DFT results

According to MACE-MPA-0 (machine-learned potential), TaNi₂PO₇ (space group Cm) (remark: not the ground state) has a mean atomic volume of 12.2 Å³ per atom.
At the PBEsol level, NbTaNa₂O₆ (space group Imm2) shows a mean atomic volume of 12.3 Å³ per atom.